Simulation summary

trigonal CoNi3Cu2 (P3m1) (uniaxial ε_[11-20] = +2.4%, ε⊥ = 0) was studied in PBEsol, where its density of states within about 0.2 eV of the Fermi level equals 1.009 states/eV per atom, its spin polarisation near the Fermi level equals -63.03 %, its largest spin moment on one atom equals 1.686 μB and its uniaxial stress, positive in tension equals 7.790 GPa.

Within r2SCAN, tetragonal Mg4LaAl3 (P4/mmm) is found to have a density of states within about 0.2 eV of the Fermi level of 0.362 states/eV per atom.

Ru2Mn (P-3m1) (on the lattice of Fe2Mn) was studied in PBEsol, where its density of states within about 0.2 eV of the Fermi level equals 1.285 states/eV per atom, its mean Fermi velocity equals 3.423 10⁵ m/s, its spin polarisation near the Fermi level equals 41.21 %, its largest spin moment on one atom equals 1.375 μB, its magnetocrystalline anisotropy (positive for an easy axis) equals -0.080 meV/atom and its magnetocrystalline anisotropy per volume (positive for an easy axis) equals -1.201 MJ/m³.

Rh2Mg2Sn (P-3m1) was studied in rev-vdW-DF2, where its density of states within about 0.2 eV of the Fermi level equals 0.461 states/eV per atom.